Calculated properties

RPBE//rev-vdW-DF2 run on reaction 1/5 Mo3Si(s) + MoBr4(g) → 8/5 MoBr2(s) + 1/5 SiBr4(g) (remark: this method missed its lab check, putting depositions too far uphill) finished: electronic energy change of the reaction, ΔE = -0.94 eV, free energy change of the reaction at 200 °C, 1 bar of each gas = 0.06 eV, free energy change of the reaction at 300 °C, 1 bar of each gas = 0.26 eV, free energy change of the reaction at 400 °C, 1 bar of each gas = 0.45 eV
PBE0-D3(BJ)//ωB97X-D3(BJ) run on gas-phase dissociation SiMe2(NHMe) → SiMe2 + NHMe (remark: not checked against measurements) finished: BDE(0 K) = 3.23 eV
PBE0-D3(BJ)//ωB97X-D3(BJ) run on gas-phase dissociative electron attachment e⁻ + Rh(allyl)3 → Rh(allyl)2 + allyl⁻ (remark: not checked against measurements) finished: thermochemical onset at 0 K = 1.56 eV
rev-vdW-DF2//r²SCAN+rVV10 run on 1,3-diisopropyltriazene adsorbed on hydroxylated α-Al2O3(0001), with 15.3 bridging OH per nm², coverage 0.73 per nm², intact (remark: not checked against measurements) finished: Ead (negative values indicate attraction to the surface) = -1.04 eV
PBE0-D3(BJ) run on gaseous As(CF3)3 finished: magnitude of the dipole moment = 1.31 D, energy of the highest-lying occupied molecular orbital = -9.07 eV, calculated energy difference between the LUMO and the HOMO = 7.85 eV, zero-point vibrational energy = 112.9 kJ mol⁻¹, standard molar entropy at 298 K = 476 J/(mol K), harmonic frequency of the mode with the highest IR intensity = 1119 cm^-1
hybrid DFT (HSE06) run on wurtzite AlN (P63mc), O on N's site next to a vacancy of Al, charge 0, spin 1, about Cs symmetry, nucleus: Al with 4 N at 1.87 to 1.89 Å, 1.87 Å from the atom with the most spin, mean of 2 alike, the lower in isotropic coupling's size of 2 such finished: ∫(ρ↑ − ρ↓) dV over the atom's Voronoi cell = -0.001 electrons, s-projected spin magnetization within the atom's PAW sphere = -0.003 electrons, p-projected spin magnetization within the atom's PAW sphere = -0.005 electrons, d contribution to the site's PAW-sphere spin magnetisation = 0.004 electrons
RPBE//rev-vdW-DF2 run on CH3NHCHCH adsorbed on the Co/Si-terminated CoSi(100) surface (remark: the same calculation in rev-vdW-DF2 missed its lab check) finished: formation energy referenced to gas-phase CH4, NH3 and H2 = 3.79 eV
r²SCAN+rVV10 run on tetragonal (P42/nmc) Hf0.5Zr0.5O2, clamped to the polar phase's (101) plane at +3% biaxial strain, in its own lowest orientation, one quasi-random Hf16Zr16O64 cell (remark: the tetragonal cell is distorted, and is tetragonal only on average) finished: Bader charge of Hf (average) = 2.73 e, Bader charge of Zr (average) = 2.69 e, Bader charge of O (average) = -1.36 e
DD-PBE0 run on an O vacancy in amorphous In-Zn oxide (In:Zn = 1:1), 162-atom sample no. 3 (remark: a learned potential made the glass; not checked against measurements) finished: macroscopic migration barrier, highest saddle on the easiest long-range path minus deepest-site energy, q = +2 = 1.04 eV
HSE06+D3(BJ)//r²SCAN+rVV10 run on Ag_2 on Si(111):CH3, one CH3 per outermost Si atom, before reaction with the surface (remark: the same calculation in r2SCAN+rVV10 missed its lab check; may include a change of the surface itself; the flat form may be barely stable, or a saddle) finished: energy of the heaped or upright form less the flat-lying form = -0.05 eV
ωB97M-V//ωB97X-D3(BJ) run on gas-phase protolysis Ir(acac)(CO)2 + CH3OH → Ir(CH3O)(CO)2 + Hacac, Hacac: acetylacetone (enol), acac: acetylacetonate (remark: this method missed its lab check on transition metals' reaction enthalpies) finished: enthalpy of reaction at 298 K = 148.5 kJ mol⁻¹, Gibbs free energy of the products relative to the reactants at 100 °C and 1 bar = 133.7 kJ mol⁻¹, Gibbs free energy of the products relative to the reactants at 200 °C and 1 bar = 129.8 kJ mol⁻¹, Gibbs free energy of the products relative to the reactants at 300 °C and 1 bar = 125.9 kJ mol⁻¹, Gibbs free energy of the products relative to the reactants at 400 °C and 1 bar = 122.1 kJ mol⁻¹
DFT (PBEsol) run on wurtzite GaN with 16.7% Lu on the cation sublattice, single-domain (0001) epitaxial film, -2% biaxial strain, alloy modeled by one Ga40Lu8N48 SQS (remark: not checked against measurements) finished: piezoelectric tensor element e33 = 0.75 C/m², piezoelectric tensor element e31 = -0.59 C/m², piezoelectric tensor element e15 = -0.40 C/m², e31,f = -0.87 C/m²
harmonic transition-state theory on r²SCAN+rVV10//rev-vdW-DF2 run on dissociation of adsorbed SiCl2F into adsorbed SiClF and an adsorbed Cl atom on Si-terminated PtSi(011) (axes b < a < c) (remark: the same calculation in rev-vdW-DF2 missed its lab check on barriers) finished: log10 k_fwd (s⁻¹) at 200 °C = 8.1, log10 k_fwd (s⁻¹) at 300 °C = 8.9, log10 k_fwd (s⁻¹) at 400 °C = 9.5, common logarithm of the rate constant of the back reaction in s⁻¹ per site, at 300 °C and unit coverages = 6.1
RPBE//rev-vdW-DF2 run on CN adlayer on the Si-terminated NbSi2(10-12) surface, cell cross-section 1.53 nm^2 (remark: not checked against measurements; lies above a mixture of thinner and denser layers in rev-vdW-DF2) finished: ΔEf per adsorbate at θ = 7.8 nm⁻² (ref. CH4(g), NH3(g), H2(g)) = 2.97 eV
hybrid DFT (HSE06) run on wurtzite GaN (P63mc), O on N's site, charge +1 finished: minimum principal value of the onsite force-constant tensor Φii of the oxygen atom = 10.9 eV/Å², on-site force constant of O along the intermediate principal axis = 11.2 eV/Å², largest eigenvalue of the on-site force-constant matrix of O = 11.2 eV/Å²
r²SCAN+rVV10//rev-vdW-DF2 run on Al(CH2CHCH2)(C2H5) adsorbed on the Al/Co-terminated CoAl(110) surface (remark: the same calculation in rev-vdW-DF2 missed its lab check; the slab's lower magnetic state isn't used) finished: E_form (ref. Al(s), CH4(g), H2(g)) = 2.20 eV